Sr2MgRhO6 (No. 87), (100)-oriented surface, thickness t = 5.5 Å by hybrid DFT (HSE06) (remark: not the ground state) → electron affinity 4.79 eV
Ga5NAs4 (No. 44), (100)-oriented surface, thickness t = 7.7 Å by r2SCAN+SOC → electron affinity 3.85 eV
Mg2HgZnS4 (No. 156), (11-20)-oriented surface, thickness t = 9.9 Å by SG4 → electron affinity 3.86 eV
MgCd2STe2 (No. 156), (11-20)-oriented surface, thickness t = 6.6 Å by SG4 → electron affinity 3.65 eV